DFT results

- SbAlNP (P222₁): PET-OMAD-S (machine-learned potential) cell volume per atom 18 Å³ per atom
- SrScPt2Ga2 (P-3m1): r²SCAN+rVV10 (remark: doubtful: it includes the strain energy of another functional's geometry) formation energy from the elements -1.1 eV atom⁻¹
- VTaCN (P31m): LDA (remark: doubtful: it includes the strain energy of another functional's geometry) formation energy from the elements -0.8 eV atom⁻¹
- AlCo₂Ni (P4/mmm): r2SCAN D(E) averaged from about 0.2 eV below to about 0.2 eV above E_F 0.653 states/eV per atom, Fermi-surface average of v_F 2.565 10⁵ m/s, degree of spin polarisation around E_F -62.32 %, largest on-site spin moment 1.683 μB